Simulation summary

Crystal; Case; Method; Remark; C_Q (e²qQ/h) of ⁷¹Ga [MHz]
low-density amorphous InGaZnO4 (5.24 g/cm³); "Ga atom (bonded to 5 O; 3.62 Å from the defect) at an O vacancy holding one H (charge -1; as H on metal; the missing O was bonded to 1 Ga and 2 Zn; nearest metals Zn at 1.6 Å, Ga at 1.7 Å, Zn at 2.1 Å, Zn at 2.8 Å and Zn at 3.7 Å)"; LAK on r2SCAN geometries; "such values missed their lab check; a learned potential made the glass; it may ionize in a larger cell; metals trap two of the electrons, and in HSE06 such forms are almost never as stable as charge +1"; -10.3